Simulation summary

When Ag₃Cs₃Sb₂ (#166) is calculated with r2SCAN+SOC, the valence-band spin splitting Δv is 0.00 meV, the k-linear spin-splitting coefficient of the valence band is 0.00 eV Å, the conduction-band spin splitting is 0.00 meV and the spin-splitting coefficient αCB is 0.00 eV Å.